First-principles data

DFT-HSE06 run on Mg2Sc6O (Fm-3m), at 6 GPa finished: V/N = 19 Å³ per atom
DFT-r2SCAN run on ZrNb2VN4 (P2/m), no spin finished: electronic density of states near the Fermi level (within about 0.4 eV) = 0.574 states/eV per atom, energy relative to the ferromagnetically initialized configuration = 460.4 meV per V atom
DFT-r2SCAN run on ordered Hg0.2Mg0.8S0.6Se0.4 (Imm2) finished: hole eff. mass (directional harmonic avg.) = 0.677 m0
r2SCAN+D3(BJ) run on magnesium metastannate (P4mm) finished: me* = 0.25 m0
DFT-r2SCAN run on NpCo2Ge2 (I4/mmm) finished: formation enthalpy = -0.4 eV/atom
DFT-PBEsol run on In2AlAsSb2 (F222), +1% uniaxial strain along [001] finished: electronic density of states near the Fermi level (within about 0.2 eV) = 0.397 states/eV per atom, E(ε) − E(0) = 0.675 meV/atom, uniaxial stress σ (positive in tension) = 0.859 GPa
PET-OMat-S (machine-learned potential) run on PbMg2ZnTe4 (Pmm2) (remark: without LO-TO splitting) finished: highest phonon wavenumber at q = 0 (without LO–TO splitting) = 243 cm⁻¹
MACE-MPA-0 (machine-learned potential) run on Y2Pd6Al (C2/m) finished: Hill shear modulus = 26.57 GPa, VRH Young's modulus = 73.69 GPa, Poisson's ratio (Hill) = 0.387, longitudinal acoustic velocity (polycrystalline average) = 4.119 km s⁻¹, vt (polycrystal) = 1.768 km s⁻¹, θD from the mean sound velocity = 225.7 K